Simulation summary

Crystal & Symmetry & Method & Magnetization M [Bohr magnetons per atom] \\
\hline
Ag2CrO3 & Pnna & r²SCAN & 0.3 \\